First-principles data

formula  system  method  remark  ΔEa,app (covered − clean), with gas-phase reference states [eV]
reaction Ru(C2H5)Cp(CO)2* → Ru(C2H5)(CO)2* + (Cp)* on Ru(10-15) precovered with 8.9 O per nm²  simulation cell of 1.69 nm² in the surface plane  rev-vdW-DF2  this method missed its lab check on clean surfaces' barriers; the layer has a lower arrangement that the search missed; the layer rearranges into a higher form than its reference, and a lower one may exist; the search may have missed a lower arrangement of the layer; DFT didn't follow the whole path; it binds differently on the clean surface; the clean surface's value is doubtful  2.65
the reaction HCOOH* → HCO* + OH* on Mo(110) precovered with 2.3 acac per nm²  1.75 nm² cell, acac: acetylacetonate  RPBE//rev-vdW-DF2  the layer has a lower arrangement that the search missed; the clean surface's cell may differ in width  1.29
reaction H2O2* → 2 OH* on Ir(111) precovered with 2.5 Me-amd per nm²  1.61 nm² cell, Me-amd: N,N'-dimethylacetamidinate  r2SCAN+rVV10//rev-vdW-DF2  the same calculation in rev-vdW-DF2 missed its lab check on clean surfaces' barriers; it binds differently on the clean surface; the clean surface's cell may differ in width  -0.07
the reaction SiHCl3* → SiCl3* + H* on Si-terminated tetragonal MoSi2(112) precovered with 8.1 CO per nm²  1.24 nm² cell  optB88-vdW//rev-vdW-DF2  the same calculation in rev-vdW-DF2 missed its lab check on clean surfaces' barriers; the layer has a lower arrangement that the search missed; the surface itself rearranges; counts from the reactant's rearranged layer; the top may be too high, as its layer is in a higher form than the reactant's; may include a further rebuilding of the surface; only an estimate, as no saddle converged  0.14